ωB97X-D3(BJ) predicts that the gas-phase ligand exchange Mo(CH2CHCH2)4 + BH3 → MoH(CH2CHCH2)3 + BH2CH2CHCH2 has a distance between the Mo and C atoms of the reacting bond in the first reactant of 2.29 Å, a Mayer bond order of the reacting Mo-C bond in the first reactant of 1.93, a q_Hirshfeld(Mo) in the first reactant of 0.48 e, a d(B–H) of the reacting bond in the second reactant of 1.20 Å, a B-H Mayer BO (reacting bond, reactant 2) of 0.98 and a Hirshfeld (stockholder) charge of boron in the second reactant of 0.18 e.